Calculated properties

r²SCAN gives orthorhombic Y3VO6 (space group Ibca) a formation energy per atom of -3.49 eV atom⁻¹.

r²SCAN+rVV10 gives LiRuIn2 (space group Fm-3m) a formation energy per atom of -0.21 eV atom⁻¹.

r²SCAN+U predicts that trigonal HoCrTeO6 (space group P-31c) has a formation energy per atom of -2.42 eV atom⁻¹.

r²SCAN+rVV10 predicts that tetragonal Ga4GeSb2Te (space group I-42m) has a formation energy per atom of -0.21 eV atom⁻¹.

r²SCAN+rVV10 predicts that trigonal Li2ZrCl6 (space group P-31m) has a formation energy per atom of -2.17 eV atom⁻¹.

r²SCAN+rVV10 predicts that hexagonal YZnSn (space group P63/mmc) has a formation energy per atom of -0.71 eV atom⁻¹.

r²SCAN predicts that In3CrO6 (space group Ia-3) has a formation energy per atom of -1.96 eV atom⁻¹.

r²SCAN gives SrPdHg4 (space group Cmcm) a formation energy per atom of -0.40 eV atom⁻¹.

r²SCAN+U gives orthorhombic CuFeO3 (space group Cmmm) a formation energy per atom of -1.14 eV atom⁻¹.

r²SCAN gives rhombohedral Sc6VO12 (space group R-3) a formation energy per atom of -3.44 eV atom⁻¹.

r²SCAN gives tetragonal SmSbTe (space group P4/nmm) a formation energy per atom of -1.36 eV atom⁻¹.

rev-vdW-DF2 predicts that Ga2AlN3 (space group Cmc21) has a formation energy per atom of -0.90 eV atom⁻¹.